First-principles data

- the gas-phase oxygen transfer Cu(hfac) + N2O → CuO(hfac) + N2, hfac: hexafluoroacetylacetonate: PBE0-D3(BJ)//ωB97X-D3(BJ) (remark: the same calculation in ωB97M-V missed its lab check on transition metals' reaction enthalpies) ΔH of reaction at 298 K -15.3 kJ/mol